Computed values

Task: estimate the MACE-MPA-0 (machine-learned potential) result for a Fe-for-Ta substitution (Fe_Ta) in WTaTe4 (No. 187) (1 in every 4 substituted) (remark: doubtful: it includes the strain energy of another functional's geometry).
Answer: substitution energy 1.4 eV

Q: What does DFT (PBEsol) give for As substituting for Se in Th2N2Se (I4/mmm) (1 in 5)?
A: The substitution energy is 2.4 eV.

Q: What does DFT (PBE) give for a C-for-As substitution (C_As) in Li4Zn4AsP3 (No. 215) (1 in every 4 substituted) (remark: doubtful)?
A: The substitution energy is 3.1 eV.

Q: What does DFT (LDA) give for Zn substituting for Si in Co3NiSi8 (Pm-3m) (1 in 16) (remark: doubtful: it includes the strain energy of another functional's geometry)?
A: The substitution energy is 1.1 eV.

Q: What does DFT (PBEsol) give for a Hf-for-Li substitution (Hf_Li) in LiGa3 (No. 221) (1 in every 8 substituted)?
A: The substitution energy is -0.7 eV.

Q: What does AM05 give for a Lu-for-Y substitution (Lu_Y) in M'-yttrium tantalate (1 in every 4 substituted) (remark: doubtful: it includes the strain energy of another functional's geometry)?
A: The substitution energy is -0.1 eV.

Q: What does BLYP give for Bi substituting for Ge (site 3 of 5) in SiGe (R3m) (1 in 20) (remark: doubtful: it includes the strain energy of another functional's geometry)?
A: The substitution energy is 1.9 eV.

Task: estimate the PET-OMat-S (machine-learned potential) result for P substituting for Si (site 1 of 2) in SnSiC2 (P3m1) (1 in 8).
Answer: substitution energy 1.4 eV

Task: estimate the SevenNet-0 (machine-learned potential) result for a Sn-for-Si substitution (Sn_Si) in 1H-CaAlSi (1 in every 8 substituted).
Answer: substitution energy 0.3 eV

Task: estimate the rev-vdW-DF2 result for Zr substituting for Hf in HfSe2 (P-3m1) (under -1.5% of biaxial strain in the (0001) plane, 1 in 9) (remark: doubtful: it includes the strain energy of another functional's geometry).
Answer: substitution energy 0.1 eV

Q: What does DFT (r2SCAN) give for I substituting for Te in wurtzite ZnTe (P63mc) (1 in 18) (remark: doubtful: it includes the strain energy of another functional's geometry)?
A: The substitution energy is 1.5 eV.

Task: estimate the DFT (PBE) result for a Ni-for-Cu substitution (Ni_Cu) in C15 Be2Cu (1 in every 8 substituted).
Answer: substitution energy -0.7 eV

Task: estimate the DFT (PBE) result for Al substituting for Ge (next to 1 Au, 3 Pt and 6 Zn) in PtAuZn2Ge2 (R3m) (1 in 8) (remark: doubtful: it includes the strain energy of another functional's geometry).
Answer: substitution energy -0.7 eV

Task: estimate the DFT (LDA) result for N substituting for C (next to 4 Mo) in MoSiC2 (P3m1) (1 in 16).
Answer: substitution energy -2.2 eV

Task: estimate the PET-OMat-S (machine-learned potential) result for a Co-for-Ru substitution (Co_Ru) (8-fold site) in Hf3Ru2 (No. 147) (1 in every 12 substituted).
Answer: substitution energy -0.4 eV

Q: What does PET-OMat-S (machine-learned potential) give for In substituting for Cd in Cd4Se3S (P-43m) (1 in 16)?
A: The substitution energy is 0.3 eV.

Task: estimate the PET-MAD-S 1.6 (machine-learned potential) result for a Zr-for-Ti substitution (Zr_Ti) (site 2 of 2) in Ti2HfCN2 (No. 44) (1 in every 10 substituted).
Answer: substitution energy 0.1 eV

Q: What does MACE-MPA-0 (machine-learned potential) give for a S-for-N substitution (S_N) (next to 6 Sc) in Sc2InN3 (No. 164) (1 in every 12 substituted)?
A: The substitution energy is 0.8 eV.

Q: What does DFT (PBEsol) give for an In-for-Al substitution (In_Al) in Ti2AlN MAX phase (1 in every 8 substituted)?
A: The substitution energy is 0.4 eV.

Q: What does MACE-MPA-0+D3(BJ) (machine-learned potential) give for a Co-for-Fe substitution (Co_Fe) in marcasite-type iron diselenide (1 in every 8 substituted)?
A: The substitution energy is 0.2 eV.

Q: What does PW91 give for a Cd-for-Al substitution (Cd_Al) in Ga3AlO6 (No. 146) (1 in every 4 substituted) (remark: doubtful: it includes the strain energy of another functional's geometry)?
A: The substitution energy is 7.3 eV.

Q: What does DFT (r2SCAN) give for an Ag-for-Au substitution (Ag_Au) in beta-Ti3Au (No. 223) (1 in every 8 substituted)?
A: The substitution energy is 1.7 eV.

Task: estimate the DFT (r2SCAN) result for a Ga-for-Au substitution (Ga_Au) in B20 AuBe (1 in every 16 substituted) (remark: doubtful).
Answer: substitution energy 0.2 eV

Task: estimate the PBE+D3(BJ) result for a Cl-for-Se substitution (Cl_Se) (site 1 of 3) in W3MoS5Se3 (No. 156) (1 in every 9 substituted).
Answer: substitution energy 1.0 eV